formula  system  theory  remark  result
C_O in a stack of (010)-oriented m-HfO₂ between (001)-oriented TiN electrodes with an O excess of 3.7 nm⁻²  d = 2.2 Å from the electrode's outermost plane, interface 1, 2 Hf + 1 Ti coordination, 9.4×10¹³ cm^-2  HSE06  one site in one model; not checked against measurements  energy to form the defect with electrons exchanged at the electrode Fermi level and atoms with graphite and free O₂ molecules 6.45 eV
Al_Zr substitution in the TiN(001)/amorphous ZrO₂/TiN(001) sandwich containing 5.2 extra O per nm²  distance to the outermost electrode plane 8.4 Å, interface 1, in am-ZrO₂, coordination 6 O, sheet density 8.6×10¹³ cm⁻²  HSE06  one site in one model; includes a wider rearrangement of the stack; a hybrid's energy for a metal is a doubtful reference; not checked against measurements  defect formation energy with EF at the electrode's Fermi level, referenced to bulk fcc Al and hcp Zr 1.77 eV
titanium incorporated in place of zirconium in an orthorhombic Hf₀.₅Zr₀.₅O₂ thin-film stack contacted on both sides by TiN(111)  2.8 Å from the electrode's outer plane at interface 1, at a site bonded to 6 O, 6.3×10¹³ per cm²  LAK  one site in one model; includes another atom's leaving its site; far spins add noise; not checked against measurements  formation energy at the electrode's Fermi level (against hcp Ti and hcp Zr) 0.35 eV
V_O defect in a stack of a-Al₂O₃ sandwiched between Mo(110) electrodes  distance to the outermost electrode plane 3.3 Å, interface 2, in am-Al₂O₃, coordination 3 Al, sheet density 8.9×10¹³ cm⁻²  r2SCAN  one site in one model; includes a wider rearrangement of the stack; not checked against measurements  defect formation energy for electrons exchanged with the electrode Fermi level, with respect to O₂ molecules 5.88 eV; ΔE(O at this site → O interstitial inside the metal electrode), negative if downhill 5.13 eV; relocation energy of oxygen from this site to the nearest interface (negative if favorable) 1.99 eV